First-principles data

Q: What does r2SCAN+rVV10 give for bismuth protactinium sulfide (BiPaS₄) (P2/m, monoclinic)?
A: The NN Pa–S separation is 2.61 Å and the NN Bi–S separation is 2.81 Å.

Task: estimate the r2SCAN+rVV10 shifted to the HSE06 gap result for Nb₃PoBr₇ (P3m1, trigonal).
Answer: ordinary index no at 589 nm (E ⊥ c) 2.76 and refractive index n in the crystallographic c direction at λ = 589 nm 3.21

Task: estimate the DFT (r2SCAN) result for Sc₄MgRh₂Pd intermetallic (R-3m, rhombohedral).
Answer: Bader volume averaged over Sc sites 11.4 Å^3, Bader volume averaged over Mg sites 7.6 Å^3, Bader volume averaged over Rh sites 33.3 Å^3 and Bader volume averaged over Pd sites 24.4 Å^3

Task: estimate the DFT (r2SCAN) result for Sr2EuTl3 (P4/mmm).
Answer: density of states at the Fermi level with spin-orbit coupling 0.60 per eV per atom

Q: What does DFT (r2SCAN) give for Y3Ir2PdIn2Sn (Amm2)?
A: The interband contribution to ε2 at 0.5 eV is 42, the interband contribution to ε2 at 0.75 eV is 29, the interband contribution to ε2 at 1 eV is 32, the interband contribution to ε2 at 1.25 eV is 23, the interband contribution to ε2 at 1.5 eV is 22 and the interband contribution to ε2 at 2 eV is 15.

Task: estimate the DFT (r2SCAN) result for TaIrZn intermetallic (P-62m, hexagonal).
Answer: G 80.6 GPa, Young's modulus of elasticity 217 GPa, Poisson coefficient 0.35, ρ_calc 16 g cm⁻³, incompressibility K 231 GPa and universal anisotropy index (5G_V/GR + KV/KR − 6) 0.12

Task: estimate the r2SCAN+rVV10 result for NaPaI4 (C2/m).
Answer: principal EFG component Vzz at the Na site 0.44 ×10²¹ V/m², Na-site field-gradient asymmetry parameter 0.56, unsigned quadrupole coupling constant (QCC) of Na 1.12 MHz and highest ν_NQR(Na) 0.588 MHz

Q: What does DFT (r2SCAN) give for ZrMnSb2 (C2/m)?
A: The average spin moment per Mn atom including induced moments is 3.82 μ_B.